DFT results

Q: What does DFT (PBEsol) give for a tetragonal CuCo₈(001) slab in #139 (3.5 Å thick film)?
A: The magnetization M is 1.57 μB/atom.

Q: What does hybrid DFT (HSE06) give for a neutral Ti-on-Al antisite defect (TiAl) in orthorhombic Al₂Cu₄TiSc in #70 (pure-element reservoirs, 32-atom supercell) (remark: doubtful: it includes the strain energy of another functional's geometry)?
A: The E_form is 2.20 eV.

Task: estimate the PET-OMAD-S (machine-learned potential) result for a neutral In-on-Ga antisite defect (InGa) (site 2 of 2) in monoclinic AlGa₄InSb₆ in #3 (pure-element reservoirs, 24-atom supercell).
Answer: E_form 0.19 eV

Q: What does DFT (r2SCAN) give for a neutral Nb-on-Pd antisite defect (NbPd) in tetragonal PdNb₆Ta in #139 (pure-element reservoirs, 32-atom supercell)?
A: The E_form is 0.17 eV.

Task: estimate the DFT (r2SCAN) result for a monoclinic Li₃Cs₂I₅(010) slab in #12 (9.3 Å thick film).
Answer: surface energy γ 0.13 J/m^2

Task: estimate the DFT (LDA) result for a monoclinic Zn₅Cu₆Ge(001) slab in #10 (12.7 Å thick film) (remark: doubtful: it includes the strain energy of another functional's geometry).
Answer: surface energy γ 1.42 J/m^2

Q: What does DFT (r2SCAN) give for a Ni(110) slab (3.7 Å thick film)?
A: The magnetization M is 0.78 μB/atom.

Q: What does hybrid DFT (HSE06) give for tetragonal Ti₂CoSi₂ in #127?
A: The D(E) averaged from about 0.2 eV below to about 0.2 eV above E_F is 0.295 states/eV per atom.

Task: estimate the PBEsol+SOC result for a sheet of trigonal NiSn₂F₆ in #147 (layer count 1).
Answer: highest spin magnetic moment among all atomic sites 1.648 Bohr magnetons and maximum on-site orbital magnetic moment (absolute value) 0.176 Bohr magnetons

Task: estimate the SevenNet-l3i5 (machine-learned potential) result for monoclinic SnPt₂Sr₂ in #15.
Answer: enthalpy of formation -0.89 eV per atom

Task: estimate the DFT (PBEsol) result for an Ag substitutional on Ir (AgIr) in cubic NiIrNbMg in #216 (substituted fraction x = 1/8).
Answer: D(E) averaged from about 0.4 eV below to about 0.4 eV above E_F 0.819 states/eV per atom

Task: estimate the DFT (r2SCAN) result for Sr substituting for La in LaNi2Al3 in P6/mmm (1 in 9).
Answer: lattice constant a 5.389 Å, c-axis lattice parameter 4.022 Å, average nearest-neighbor distance at the 18-coordinate dopant site 3.281 Å and volume change per atom 0.184 %

Q: What does SCAN give for tetragonal TaInO₄ in #109?
A: The photon energy at which the absorption coefficient reaches 10 μm⁻¹ is 4.440 eV, the spectral reflectance at 589 nm is 15.00 %, the index of refraction at 589 nm is 2.264, the extinction coefficient κ (λ = 589 nm) is 0.000, the index of refraction at 193 nm is 1.798 and the extinction coefficient κ (λ = 193 nm) is 1.366.

Task: estimate the MS2 result for a neutral S-on-Te antisite defect (STe) in orthorhombic HgCd₂S₂Te in #44 (pure-element reservoirs, 30-atom supercell) (remark: doubtful: it includes the strain energy of another functional's geometry).
Answer: E_form -0.16 eV

Q: What does optB88-vdW give for an In substitutional on Zn (InZn) (6-fold site) in hexagonal Zn₂Sc in #194 (substituted fraction x = 1/24)?
A: The D(E) averaged from about 0.4 eV below to about 0.4 eV above E_F is 0.880 states/eV per atom.

Task: estimate the r2SCAN+D3(BJ) result for In2Te5 in C2/m.
Answer: enthalpy of formation -0.31 eV per atom
Measurements on In2Te5 (phase not stated) find a formation enthalpy of -175.3 kJ/mol (298.15 K).

Task: estimate the vdW-DF2 result for a neutral Cu-on-Si antisite in Cu3Si in Pmmn (32-atom cell).
Answer: D(E) averaged from about 0.4 eV below to about 0.4 eV above E_F 0.277 states/eV per atom

Q: What does PET-OMAD-S (machine-learned potential) give for tetragonal SnY₄SiS₂ in #119?
A: The VRH shear modulus G is 42.90 GPa, the VRH-averaged elastic modulus E is 108.1 GPa, the highest zone-center phonon frequency of the computed cell is 287.7 cm⁻¹, the energy of mixing ΔE_mix (reference states: Y₂SiS and Y₂SnS, both in space group I41/amd) is 18.72 meV/atom, the isotropic Poisson ratio (VRH) is 0.260 and the v_L (polycrystal) is 5.157 km s⁻¹.

Q: What does PET-OMAD-S (machine-learned potential) give for monoclinic Pb₂Ge₈SeS₃Te₆ in #8?
A: The enthalpy of formation is -0.20 eV per atom.

Q: What does LDA+SOC give for the (001) surface of Pt2Cu in I4/mmm (16.7 Å film)?
A: The surface energy γ is 2.44 J/m^2.

Task: estimate the DFT (PBEsol) result for an Y substitutional on Sn (YSn) in α-SnO in #129 (substituted fraction x = 1/16) (remark: doubtful: it includes the strain energy of another functional's geometry).
Answer: substitution energy E_sub -3.46 eV

Q: What does vdW-DF-cx give for a Ge substitutional on Ga (GeGa) in rhombohedral GaIr₃Y₂ in #166 (substituted fraction x = 1/4) (remark: doubtful: it includes the strain energy of another functional's geometry)?
A: The substitution energy E_sub is -0.04 eV.

Task: estimate the DFT (r2SCAN) result for tetragonal Co₄WTi₅ in #123.
Answer: lattice constant a 3.030 Å, c-axis lattice parameter 14.72 Å, ρ_calc 8.100 g/cc, average nearest-neighbor distance 2.581 Å and shortest interatomic distance 2.539 Å

Task: estimate the DFT (PBEsol) result for tetragonal ZnCo₂Y₃ in #123.
Answer: volume per atom 19.1 A^3/atom